At the r²SCAN level, the GaMnSi (110) surface in P4/nmm, no. 129 shows a surface energy of 1.38 J/m².
At the r²SCAN level, the ZnZr2As (012) surface in P2_1/m, no. 11 shows a surface energy of 1.50 J/m².